* InAlN₂ in Pna2₁, no. 33, (100) surface, 5.8 Å film: GGA-PBE average nearest-neighbor distance 1.879 Å, slab thickness d between the centres of the outermost atoms 3.904 Å, shortest interatomic distance 1.779 Å
* Sn2SiGe5 in P-42m: r²SCAN crystallographic density Dx 5.167 g/cm³, average nearest-neighbor distance 2.495 Å, lattice parameter a 5.853 Å, unit-cell parameter c 5.897 Å, average distance between Si and its 4 nearest neighbours 2.447 Å, average distance between Sn and its 4 nearest neighbours 2.614 Å
* NbSn₂Se₆ in C2/m, no. 12, two-dimensional crystal, 1 layer: PBE+D3(BJ) E_f -0.36 eV per atom
* Pb₂Sn₄Se₃Te₃ in P2/m, no. 10, (110) surface, 11.3 Å film: GGA-PBEsol electron affinity (EA) 4.34 eV
* TaTi₃Si₄ in Pmmm, no. 47, Ag_{Ti} center (site 1 of 3), 1 in 12: PET-OMat-S (machine-learned potential) substitutional energy 2.34 eV
* GST in Cm, no. 8, (010) surface, 12.2 Å film: LDA electron affinity (EA) 4.36 eV
* vanadium aluminum carbide MAX phase, (101̄0) surface, 7.5 Å film: GGA-PBEsol average nearest-neighbor distance 2.141 Å, slab thickness d between the centres of the outermost atoms 6.715 Å, shortest interatomic distance 1.944 Å
* LiCuZr₄S₈ in I4̄m2, no. 119, neutral Cu_{S} center (next to 1 Li and 3 Zr), 28-atom cell: r²SCAN electronic DOS in a window of about ±0.4 eV centered on the Fermi energy 0.418 states/eV per atom